Calculated properties

atomic C on the Si/Ti-terminated C54-TiSi2(131) surface, axes a < b < c, 1.4 C atoms/nm², most stable site / rev-vdW-DF2 / C vibrational frequency (lowest of three modes, frozen lattice): 275 cm^-1 / vibrational wavenumber of C in the frozen host (intermediate mode of three): 342 cm^-1 / largest of the three carbon vibration frequencies in the rigid-lattice approximation: 869 cm^-1